Computed values

With r²SCAN+rVV10, we obtain for cubic Cd7ZnTe8 in F-43m, No. 216 a mean CLTE (1000 K) of 5.7 ×10⁻⁶ K⁻¹ and a mean CLTE (1300 K) of 5.7 ×10⁻⁶ K⁻¹.

Calculations on tetragonal Mg2TiO4 with DFT (r2SCAN) yield a mean CLTE (100 K) of 1.7 ×10⁻⁶ K⁻¹, a mean CLTE (200 K) of 5.5 ×10⁻⁶ K⁻¹, a mean CLTE (300 K) of 7.6 ×10⁻⁶ K⁻¹, a mean CLTE (400 K) of 8.7 ×10⁻⁶ K⁻¹, a mean CLTE (500 K) of 9.3 ×10⁻⁶ K⁻¹ and a mean CLTE (700 K) of 9.9 ×10⁻⁶ K⁻¹. In the lab, Mg2TiO4 (Fd-3m) shows a linear thermal expansion coefficient of 10.97 10⁻⁶/K (298 to 1273 K).

With DFT (r2SCAN), we obtain for α-Hf a mean CLTE (100 K) of 5.2 ×10⁻⁶ K⁻¹, a mean CLTE (200 K) of 6.1 ×10⁻⁶ K⁻¹, a mean CLTE (300 K) of 6.4 ×10⁻⁶ K⁻¹, a mean CLTE (400 K) of 6.5 ×10⁻⁶ K⁻¹, a mean CLTE (500 K) of 6.5 ×10⁻⁶ K⁻¹ and a mean CLTE (700 K) of 6.6 ×10⁻⁶ K⁻¹. In the lab, Hf (P63/mmc) shows a linear thermal expansion coefficient of 5.9 10⁻⁶/K (hcp, 273 to 1273 K).

With DFT (r2SCAN), we obtain for triclinic Gd4Zr3O12 in P-1, No. 2 a mean CLTE (100 K) of 2.6 ×10⁻⁶ K⁻¹, a mean CLTE (200 K) of 5.4 ×10⁻⁶ K⁻¹, a mean CLTE (300 K) of 6.7 ×10⁻⁶ K⁻¹, a mean CLTE (400 K) of 7.3 ×10⁻⁶ K⁻¹, a mean CLTE (500 K) of 7.7 ×10⁻⁶ K⁻¹ and a mean CLTE (700 K) of 8.0 ×10⁻⁶ K⁻¹.